Computed values

Q: What does GFN1-xTB (tight binding) give for Al4As3Sb (Amm2, No. 38)?
A: The lowest Γ-point phonon frequency excluding acoustic modes (imaginary reported as negative) is -42.32 1/cm.

Task: estimate the BLYP result for NaAgF2 (P4/mmm).
Answer: lowest Γ-point phonon frequency excluding acoustic modes (imaginary reported as negative) 98.55 1/cm

Task: estimate the DFT-PBEsol result for yttrium monoaluminate (Imma, No. 74).
Answer: lowest Γ-point phonon frequency excluding acoustic modes (imaginary reported as negative) 118.5 1/cm

Task: estimate the DFT-PBE result for marcasite iron ditelluride.
Answer: lowest Γ-point phonon frequency excluding acoustic modes (imaginary reported as negative) 110.8 1/cm

Q: What does PET-MAD-S 1.6 (machine-learned potential) give for SnIn2S2Te2 (I-4m2)?
A: The lowest Γ-point phonon frequency excluding acoustic modes (imaginary reported as negative) is -139.3 1/cm.

Task: estimate the DFT-PBE result for tetragonal diplatinum silicide ((110) in-plane biaxial strain of +0.8%).
Answer: lowest Γ-point phonon frequency excluding acoustic modes (imaginary reported as negative) 122.4 1/cm

Task: estimate the DFT-PBEsol result for a two-dimensional crystal of hafnium(IV) selenide (+4% in-plane biaxial strain).
Answer: lowest Γ-point phonon frequency excluding acoustic modes (imaginary reported as negative) 93.59 1/cm

Q: What does DFT-r2SCAN give for RuFeTe2Se2 (P2/m) (remark: doubtful)?
A: The lowest Γ-point phonon frequency excluding acoustic modes (imaginary reported as negative) is 113.5 1/cm.

Q: What does r²SCAN+D4 give for cadmium mercury telluride (CdHg3Te4) (P-4m2, No. 115) (strained +4.5% in shear between [100] and [001])?
A: The lowest Γ-point phonon frequency excluding acoustic modes (imaginary reported as negative) is 14.59 1/cm.

Q: What does PET-OMat-S (machine-learned potential) give for lithium manganese vanadium oxide (Li2MnV3O8) (R3m, No. 160)?
A: The lowest Γ-point phonon frequency excluding acoustic modes (imaginary reported as negative) is -702.2 1/cm.

Q: What does DFT-PBE give for rutile ZnF2 (P42/mnm)?
A: The lowest Γ-point phonon frequency excluding acoustic modes (imaginary reported as negative) is 68.46 1/cm, the one-third of the trace of the high-frequency dielectric tensor is 2.541, the static refractive index n(0) averaged over directions is 1.594 and the extraordinary minus ordinary refractive index is 0.034.
When ZnF2 (P42/mnm) is measured, the refractive index is 1.497 (rutile, single crystal).

Q: What does PET-OMAD-S (machine-learned potential) give for HgIn (R-3m) (-2.4% biaxial strain in the (0001) plane)?
A: The lowest Γ-point phonon frequency excluding acoustic modes (imaginary reported as negative) is 61.24 1/cm.

Task: estimate the DFT-r2SCAN result for the Mg-Li compound MgLi2 (Fd-3m, No. 227) ((001) in-plane biaxial strain of +1%).
Answer: lowest Γ-point phonon frequency excluding acoustic modes (imaginary reported as negative) 46.62 1/cm

Q: What does DFT (LDA) give for corundum-type In2O3 (R-3c)?
A: The lowest Γ-point phonon frequency excluding acoustic modes (imaginary reported as negative) is 127.1 1/cm.

Q: What does rigid-ion Morse (force field) give for SnSiO4 (Ima2)?
A: The lowest Γ-point phonon frequency excluding acoustic modes (imaginary reported as negative) is -89.72 1/cm.

Task: estimate the optB86b-vdW result for indium carbide (InC) (P63/mmc, No. 194).
Answer: lowest Γ-point phonon frequency excluding acoustic modes (imaginary reported as negative) 63.31 1/cm

Q: What does vdW-DF-C09 give for Ti3NiSi8 (Pm-3m)?
A: The lowest Γ-point phonon frequency excluding acoustic modes (imaginary reported as negative) is -79.00 1/cm.

Q: What does PET-OMat-S (machine-learned potential) give for In2GaAs2P5 (R3m, No. 160)?
A: The lowest Γ-point phonon frequency excluding acoustic modes (imaginary reported as negative) is 42.64 1/cm.

Task: estimate the PET-MAD-S 1.6 (machine-learned potential) result for W3SeO12 (Pmm2).
Answer: lowest Γ-point phonon frequency excluding acoustic modes (imaginary reported as negative) -131.5 1/cm

Q: What does DFT-PBEsol give for wurtzite gallium(III) antimonide (uniaxial strain ∥ [0001]: -1.5%)?
A: The lowest Γ-point phonon frequency excluding acoustic modes (imaginary reported as negative) is 28.79 1/cm.

Task: estimate the DFT-PBE result for nickel gallium arsenide (NiGaAs) (F-43m, No. 216).
Answer: lowest Γ-point phonon frequency excluding acoustic modes (imaginary reported as negative) 161.2 1/cm

Q: What does PET-OMAD-S (machine-learned potential) give for a sheet of GaTe?
A: The lowest Γ-point phonon frequency excluding acoustic modes (imaginary reported as negative) is 42.47 1/cm.

Q: What does DFT-PBEsol give for MgAgAs-type TiPtGe ((001) in-plane biaxial strain of +1.6%)?
A: The lowest Γ-point phonon frequency excluding acoustic modes (imaginary reported as negative) is 191.1 1/cm.

Task: estimate the GFN1-xTB (tight binding) result for Pb2SeTe (R-3m).
Answer: lowest Γ-point phonon frequency excluding acoustic modes (imaginary reported as negative) -38.69 1/cm

Task: estimate the WC result for calcium zirconium tin oxide (Ca2ZrSnO6) (P4/mmm, No. 123).
Answer: lowest Γ-point phonon frequency excluding acoustic modes (imaginary reported as negative) -158.4 1/cm

Q: What does PET-OMAD-S (machine-learned potential) give for gallium aluminum nitride (GaAlN2) (P3m1, No. 156)?
A: The lowest Γ-point phonon frequency excluding acoustic modes (imaginary reported as negative) is 173.7 1/cm.

Task: estimate the DFT-PBEsol result for gallium aluminum phosphide (GaAlP2) (R3m, No. 160).
Answer: lowest Γ-point phonon frequency excluding acoustic modes (imaginary reported as negative) 89.91 1/cm

Task: estimate the DFT-r2SCAN result for GeSi2 (P-3m1, No. 164) ((0001) in-plane biaxial strain of -2%).
Answer: lowest Γ-point phonon frequency excluding acoustic modes (imaginary reported as negative) 76.80 1/cm

Task: estimate the Stillinger-Weber (force field) result for Zn3SSeTe (P3m1).
Answer: lowest Γ-point phonon frequency excluding acoustic modes (imaginary reported as negative) 63.91 1/cm

Q: What does CHGNet 0.3.0 (machine-learned potential) give for the Ti-Mn-Fe compound Ti2MnFe (P4/mmm, No. 123) (under biaxial strain of +2.25% in the (001) plane, other dimensions fixed)?
A: The lowest Γ-point phonon frequency excluding acoustic modes (imaginary reported as negative) is 89.86 1/cm.

Q: What does MACE-MPA-0 (machine-learned potential) give for thallium lithium iodide (TlLiI2) (P4/mmm, No. 123)?
A: The lowest Γ-point phonon frequency excluding acoustic modes (imaginary reported as negative) is -162.1 1/cm.

Q: What does vdW-DF2 give for the Pd-Cd compound PdCd3 (Pm-3m, No. 221) (uniaxial strain ∥ [001]: +1.5%)?
A: The lowest Γ-point phonon frequency excluding acoustic modes (imaginary reported as negative) is 56.47 1/cm.